Compound & Symmetry & Theory & Atomic volume [Å3/atom] \\
\hline
Mg3Au2Ga & P-3m1 & r2SCAN & 18 \\
Mg2B & #166 & r2SCAN & 16 \\